DFT results

| Compound | Space group | Method | (ρλ)_max (worst transport axis) [×10⁻¹⁶ Ω m²] |
|---|---|---|---|
| Ti<sub>3</sub>MoC<sub>3</sub> | Cmcm, No. 63 | r2SCAN meta-GGA | 25.7 |
| CuInGa3 | P21/m | r2SCAN meta-GGA | 14.5 |
| Hf<sub>2</sub>BiP | P6<sub>3</sub>/mmc, No. 194 | r2SCAN meta-GGA | 47.6 |
| Ti<sub>3</sub>Ta<sub>2</sub>Al<sub>3</sub> | Immm, No. 71 | r2SCAN meta-GGA | 26.2 |
| SrZn2 | P63/mmc | r2SCAN meta-GGA | 19.9 |
| La6P2NTe3 | C2/m | r²SCAN+rVV10 | 53.4 |
| Sc<sub>5</sub>Ir<sub>4</sub>Au | P4/mmm, No. 123 | r2SCAN meta-GGA | 21.4 |
| Zr3PtAl3Ge2 | P-62m | r2SCAN meta-GGA | 38.1 |